Compound & Symmetry & Functional & Formation energy from the elements [eV atom⁻¹] \\
\hline
In3Al2As3Sb2 & R3m & DFT-PBEsol & -0.2 \\
Sc₆AlN₇ & Immm & DFT-HSE06 & -1.9 \\